crystal	space group	case	theory	remark	result
gaseous IrOI	-	name: iodooxoiridium	binary-encounter-Bethe (BEB) theory on Hartree-Fock orbitals with an ωB97M-V threshold	not checked against measurements; its ionization threshold is unsure; Hartree-Fock's electronic state may differ from DFT's; a ground state's spin is unsure; spin-contaminated	total electron ionization cross section at 10 eV 0.0935 Å²; total electron ionization cross section at 12 eV 0.709 Å²; total electron ionization cross section at 15 eV 2.25 Å²; total electron ionization cross section at 20 eV 4.81 Å²; total electron ionization cross section at 30 eV 8.12 Å²; total electron ionization cross section at 50 eV 10.6 Å²
the reaction Ta((CH3)3CN)(N(CH3)2)3(NH)* → Ta((CH3)3CN)(HN(CH3)2)(N(CH3)2)2N* on N-terminated ε-TaN(10-11)	-	-	rev-vdW-DF2	-	N-H separation at the saddle point for the dissociating bond 1.21 Å; r(N···H) of the newly forming bond in the transition structure 1.38 Å; ν_imag of the transition state (magnitude, slab frozen) 1052 cm-1; net Bader charge on the adsorbate in the activated complex -1.12 e; zero-point energy contribution to the forward activation barrier -0.08 eV
O-site N dopant in amorphous InGaZnO (In/Ga/Zn = 5/1/6)	-	parent site O, CN = 3: Ga (1.84 Å), In (2.06 Å), In (2.16 Å)	DFT (r2SCAN)	a learned potential made the glass; not checked against measurements, and a related check on crystals missed; a single hole may be bound too weakly; one site in one model	donor ionization energy (0/+1) 1.01 eV; (−1/0) level's depth below the conduction band minimum 0.37 eV; (0/+1) level relative to the valence band maximum 0.12 eV; acceptor ionization energy (−1/0) 0.76 eV
reaction 3 AlH3(N(CH3)3)(g) + MoF6(g) → Mo(s) + 3 AlHF2(g) + 3 N(CH3)3(g) + 3 H2(g)	-	-	CCSD(T) with measured sublimation enthalpies	-	298 K reaction enthalpy -7.68 eV
amorphous InGaZnO4 of low density (5.53 g/cm³)	-	Zn atom (neighbours O at 1.94, 1.98, 2.00, 2.20 and 2.27 Å; H at 1.79 Å; nearest metal Ga at 2.88 Å; 1.79 Å from the defect) at interstitial H (charge 0; as H on metal; nearest metals Zn at 1.8 Å, Zn at 1.8 Å, Zn at 2.8 Å, Ga at 3.1 Å and Ga at 3.1 Å)	DFT (r2SCAN)	a learned potential made the glass; the structure isn't a minimum in HSE06; this form is never the stable one in HSE06	l = 0 component of the spin population in the atom's PAW augmentation sphere -0.013 electrons; on-site p spin magnetisation within the PAW radius -0.009 electrons; d-projected spin population within the atomic PAW sphere 0.097 electrons
elementary step Cu(acac)2* → Cu(CH3C(O)CHC(CH2)O)(acac)* + H* over Cu(111)	-	acac: acetylacetonate	harmonic transition-state theory on optB88-vdW//rev-vdW-DF2	the same calculation in rev-vdW-DF2 missed its lab check on barriers	log₁₀ of the forward rate constant k_f (s⁻¹) at 200 °C 1.0; log₁₀ of the forward rate constant k_f (s⁻¹) at 300 °C 2.9; log₁₀ of the forward rate constant k_f (s⁻¹) at 400 °C 4.3; log10(k_rev/s⁻¹) at 300 °C, per site at unit coverages 5.2; log10 of the probability of reaction per surface impingement from the gas at 300 °C -0.1
molecular O2 interstitial defect in amorphous InGaO (In/Ga = 1/1)	-	site bordering a void, geometry at charge 0: spin-triplet O2, one O without metal bonds, the other with d(O–In) = 2.44 Å	HSE06 (relaxed in HSE06)	a learned potential made the glass; not checked against measurements, and a related check on crystals missed; one site in one model	effective correlation energy U_eff 0.59 eV
near-interface Ga dangling bond backed by three N, Si3N4 on the polar faces of GaN	-	depth 0.6 Å in the GaN, Ga-polar (0001) face against Si3N4, interface 1	DFT (r2SCAN)	one site in one model; the defect moves or rebonds away from this site; the same calculation in HSE06 failed its lab check on Si and SiC	+1/-1 trap level above the GaN valence band edge 1.80 eV
the gas-phase dissociative ionization e⁻ + ZnEt(OSiMe3) → ZnEt⁺ + OSiMe3 + 2 e⁻	-	-	PBE0-D3(BJ)//ωB97X-D3(BJ)	not checked against measurements	thermochemical threshold at 0 K 11.34 eV
RP-structured Sr2ZrO4	-	film orientation: (001), biaxial strain: -2%, space group: Pbca	DFT (PBEsol)	not checked against measurements	strain energy E_strain relative to the zero-stress cell 19.0 meV per formula unit; avg. in-plane stress (tensile +, compressive −) -1.5 GPa
Sb in place of one Al atom 5.8 Å below the Al-terminated RuAl(100) surface	-	-	rev-vdW-DF2	this method missed its lab check on pure metals	substitution energy of Sb for Al (Sb referenced to gas-phase SbH3 minus 3/2 H2, Al to solid Al) -0.38 eV
the sublimation 1/2 Ga2(C6H14NO)2(tBu)4(s) → GaC14H32NO(g) (C6H14NO has SMILES CC(C)(C)NCC[O-])	-	molecular crystal, space group P21/c, 2 formula units per primitive cell	PBE0-D4//rev-vdW-DF2	the same calculation in rev-vdW-DF2 missed its lab check on differences between like compounds	vibrationless sublimation energy Δ_subE at 0 K 92.1 kJ mol⁻¹; molar enthalpy of sublimation at T = 298 K, taken as the electronic sublimation energy minus 2RT 87.1 kJ mol⁻¹
pristine W(110)	-	reaction Ru(tmm)(CO)3 → C7H5O3Ru* + H* (by C-H scission; Ru(tmm)(CO)3 = tricarbonyl(trimethylenemethane)ruthenium) at a full inhibitor layer of butanal (bound by butanal → C4H7O* + ½ H2; 4.0 per nm²), less one molecule per cell,, at a gas pressure of 10 Pa, in a 1.48 nm² simulation cell	transition-state theory on optB88-vdW//r2SCAN+rVV10	not checked against measurements; from a constrained structure, not a true saddle; the inhibitors move aside, over an unknown barrier; the top may be a constrained point on the way into the layer; with estimated vibrations	base-10 logarithm of the unimolecular rate constant from the adsorbed state in s⁻¹ at 250 °C -0.8
1L-AlS (GaSe type) on polar 1L α-In2Se3	-	2×2 on √3×√3 cells, rotated by 30°, the polar layer strained to fit, the polar layer's dipole away from GaSe-type AlS, which lies on its sixfold side	rev-vdW-DF2 with spin-orbit coupling	not checked against measurements	valence band edge of GaSe-type AlS relative to the vacuum below the polar layer -5.251 eV; conduction band offset (GaSe-type AlS's edge minus the polar layer's) 1.327 eV; conduction band edge of GaSe-type AlS relative to the vacuum below the polar layer -3.338 eV
vacuum-separated ZrO2 (011) slab containing 12 cation planes and constructed from the non-centrosymmetric orthorhombic structure (space group Pca2_1)	-	polarization along c, per 38 Å² cell: 3 H2O on each side, 1 H⁺ removed from the positive side and added to the negative side	r2SCAN+rVV10	not checked against measurements	mean bond distance from O to its 3 nearest-neighbor cations at the surface the polarization points toward 2.12 Å; mean Bader charge of 3-coordinate oxygen at the positively polarised face -1.31 e; mean metal–OH distance for OH bonded to 1 metal atom at the positive polar face 2.08 Å; mean q_Bader of OH bound to 1 cation (P+ surface) -0.69 e; d_avg(OH–cation) for 2-fold coordination at the positive polar surface 2.18 Å; average net Bader charge of 2-fold cation-coordinated OH at the positive polar surface -0.71 e
noncrystalline SiO2 surface with 4.1 OH per 100 Å²	-	etch step (*O)2SiF2 + CHF3(g) → (*O)SiF3 + *OCHF2 (CHF3 breaking the Si-O back bond; once the site has reacted with 1 HF), central Si with r(Si–F) = 1.57, 1.58 Å and r(Si–O) = 1.60, 1.61 Å before reaction, scissile bond 1.61 Å, A_cell = 1.45 nm²	r2SCAN+rVV10	one patch of a glass that a learned potential made; one site of one small amorphous model; the saddle may be that of another motion; the surface is metastable, as it has a lower form; charges from the smooth valence density	net Bader charge on the atoms originating from the gas at the transition state -0.04 e
molybdenum(IV) sulfide (MoS2)	P6_3/mmc	2H polytype, [2-1-10] uniaxial tension, all other stress components zero	r2SCAN+rVV10	-	strain energy at 15% tensile strain 175.8 meV/atom
rutile germanium oxide	-	Mg_{Ge}	DD-RSH-CAM	-	full width at half maximum of the emission band at 300 K for electron capture at charge -1 0.79 eV
non-crystalline Ta2O5 with 4.7 surface OH groups per square nanometer	-	tetrakis(tert-butoxo)hafnium adsorbed, at a gas pressure of 10 Pa, in a 1.27 nm² simulation cell	transition-state theory on HSE06-D3(BJ)//r2SCAN+rVV10	not checked against measurements; crowded by its periodic images; one patch of a glass that a learned potential made; the slab has a lower form	log10 of the equilibrium fractional coverage by the intact molecule at 250 °C, ignoring reactions 0.0
nickel monoaluminide (NiAl)	Pm-3m	(201) surface plane, miscut from aluminum-terminated (100), not reconstructed, second most favorable edge in PBEsol at the middle of the chemical potential range, most undercoordinated atom Al with 6 neighbors, 0.5 Al atoms per period above the bulk-plus-terrace count	LDA on rescaled PBEsol geometries	not checked against measurements	E_surf (chemical potentials midway between the pure elements' limits) 2.61 J m⁻²
amorphous In-Ga-Zn-O (In:Ga:Zn = 3:1:1)	-	In atom (bonded to 4 O and 1 H; to 5 O without the defect; 1.94 Å from the defect) at an O vacancy holding one H (charge +1; as H on metal; the missing O was bonded to 2 In and 2 Zn; nearest metals Zn at 2.0 Å, In at 2.1 Å, In at 2.4 Å, Zn at 2.6 Å and Zn at 3.1 Å)	HSE06 on r2SCAN geometries	such values missed their lab check, which had only other elements; a learned potential made the glass	QCC C_Q for In-115 -292 MHz
wurtzite GaN with Y on 33.3% of the cation sites	-	(0001) film at +2% biaxial strain, one quasi-random Ga32Y16N48 cell	r2SCAN+rVV10	not checked against measurements	k_t^2 13.5 %
AlH3(N(CH3)3) adsorbed on Al-terminated θ-CuAl2(001)	-	-	r2SCAN+rVV10//rev-vdW-DF2	the same calculation in rev-vdW-DF2 missed its lab check	adsorption energy E_ads (negative = bound) -2.00 eV; ΔE_form (ref. Al(s), CH4(g), NH3(g), H2(g)) 0.93 eV
YPd	Cmcm	lattice constants a < c < b	DFT (r2SCAN)	-	unit-cell parameter a 3.732 Å; cell length b 10.485 Å; lattice parameter c 4.561 Å
the gas-phase reaction W(iBu)Cl5 → WCl5 + iBu	-	-	CCSD(T)//PBE0-D3(BJ)	spin-orbit coupling is treated only roughly	bond dissociation energy at 298 K (as an enthalpy) 107.7 kJ mol⁻¹
β-ZrF4(100) with one additional formula unit of ZrF4	-	reaction Zr* + F* + Hhfac(g) → Zr(hfac)* + HF(g) at the added Zr atom (originally bonded to 6 F), surface unit cell of 1.54 nm²	RPBE//r2SCAN+rVV10	not checked against measurements	energy change on ligand uptake 0.30 eV
reaction Rh(acac)(CO)2(g) + Al(CH3)3(g) → RhAl(s) + CH3CCC(CH3)O(g) + C2H2(g) + 3 CO(g) + 4 H2(g)	-	acac: acetylacetonate	r2SCAN+rVV10//rev-vdW-DF2	this method missed its lab check, putting depositions too far uphill	reaction energy (electronic) 6.96 eV; ΔG_rxn (200 °C, each gas at 1 bar) 1.57 eV; ΔG_rxn (300 °C, each gas at 1 bar) 0.65 eV; ΔG_rxn (400 °C, each gas at 1 bar) -0.28 eV
[GeF2(OH)2(H2O)2](aq) + HF(aq) = [GeF3(OH)(H2O)2](aq) + H2O	-	-	DLPNO-CCSD(T)/CBS//B3LYP-D4 plus ωB97M-V/SMD solvation with no outer waters	not checked against measurements, and ωB97M-V/SMD's mean absolute error on binding constants is 8.1 log units	common logarithm of the reaction equilibrium constant at 25 °C 6.0
tetragonal (P42/nmc) ZrO2 with Ca on 3.12% of the cation sites and compensating vacancies on 1.56% of the O sites	-	stress-free, one quasi-random Zr31CaO63 cell	DFT (r2SCAN)	not checked against measurements	calculated E_gap (counting any defect levels) 4.40 eV
amorphous gallium zinc oxide with an atomic Ga:Zn ratio of 1:1	-	H atom (neighbours Zn at 1.67 Å (which has 3 O), Zn at 1.90 Å (4 O); nearest O at 2.24 and 2.54 Å) at interstitial H (charge 0; as H on metal; nearest metals Zn at 1.7 Å, Zn at 1.9 Å, Ga at 3.1 Å, Zn at 3.4 Å and Ga at 3.6 Å)	LAK on r2SCAN geometries	a learned potential made the glass; the structure isn't a minimum in HSE06; this form is never the stable one in HSE06	¹H a_iso 685 MHz; principal value of A(¹H) with the smallest magnitude 682 MHz; ¹H hyperfine coupling tensor principal component (intermediate in magnitude) 683 MHz; principal ¹H hyperfine coupling constant of greatest magnitude 689 MHz
Pt/1T-TiS2 monolayer with one upper-face S monovacancy (one Pt atom, no substrate)	-	adsorbed from above, 47-atom sheet supercell	r2SCAN+rVV10	-	WF, atom side 5.88 eV
[Co(NH3)3(H2O)3]²⁺ in aqueous solution	-	oct., spin mult. 4	ωB97M-V/SMD//B3LYP-D4 with 12 explicit outer waters	-	summed IAO partial charge of the outer waters 0.31 e